Computed values

Compound & System & Functional & Remark & Infrared band strength per cell for out-of-plane polarisation [km/mol] \\
\hline
otherwise H-terminated Si(110) & band of the scissor of SiH2 bonded to two Si (one mode per cell) at the reacting site after the step Si2H6(g) → Si2H5* + H* (at two bonded surface atoms (bare Si and bare Si)), simulation cell of 1.3 nm² & PBEsol & not checked against measurements; the product may have lower forms & 6.3 \\
amorphous SiO2 with 4.1 OH per nm² & band of the Si-O stretch of O bonded to Hf and Si (mixed with the antisymmetric Hf-O stretch of O bonded to Hf and Si; the 3rd highest in wavenumber of 3 such; one mode per cell) at the reacting site after the step O-H* + (O)2HfCl2* → (O)3HfCl* + HCl (earlier: HfCl4 binds at O-H and loses Cl as HCl, then the grafted group loses Cl as HCl to another O-H), 1.5 nm² cell & PBEsol & not checked against measurements; one small patch, and a learned potential made the glass; the product may have lower forms & 12 \\